{"formula": "TiPdPtGa", "sg": "I-4m2", "xc": "r2SCAN", "elastic constant (C66) [GPa]": 44.3}
{"formula": "CrMn2FeN", "sg": "P4/mmm", "xc": "r2SCAN", "elastic constant (C44) [GPa]": 28.6}